We ran r²SCAN on Sc2GeSe (Cmcm) and found that its net magnetization is 0.00 μ_B/atom.
When orthorhombic B12 Ti13 (No. 65) is calculated with r²SCAN, the net magnetization is 0.00 μ_B/atom.
When hexagonal Al1 Ga1 Te2 (No. 186) is calculated with HSE06+D3, the net magnetization is 0.00 μ_B/atom.
When rhombohedral Ce1 Se2 Tl1 (No. 166) is calculated with r²SCAN (remark: the magnetic order is undecided), the net magnetization is 0.00 μ_B/atom.